| formula | system | method | remark | result |
|---|---|---|---|---|
| 0°-aligned MoS2 bilayer undergoing interlayer slip from AbA-BcB to AbA-CaC stacking | under a vertical pressure of 4 GPa, sites lettered from the bottom, anions in capitals | optB86b-vdW | not checked against measurements; this method probably binds layers somewhat too strongly | interlayer sliding barrier 38.54 meV per unit cell; interlayer sliding barrier per unit area 4.454 meV/Å^2 |
| two MoSSe layers sliding from AbA BcB to AbA CaC stacking, the top one Se-Mo-S and the bottom one S-Mo-Se from below | under a vertical pressure of 8 GPa, sites lettered from the bottom, anions in capitals | optB86b-vdW | not checked against measurements; sensitive to the choice of valence shells | interlayer sliding barrier 61.91 meV per unit cell; interlayer sliding barrier per unit area 6.872 meV/Å^2; maximum interlayer shear stress 1848 MPa |
| AP-stacked bilayer PtS2 along the sliding path from AbC AcB to AbC BaC | under a vertical pressure of 1 GPa, sites lettered from the bottom, anions in capitals | rev-vdW-DF2 | not checked against measurements; this method probably binds layers somewhat too strongly | interlayer sliding barrier 34.49 meV per unit cell; interlayer sliding barrier per unit area 3.166 meV/Å^2 |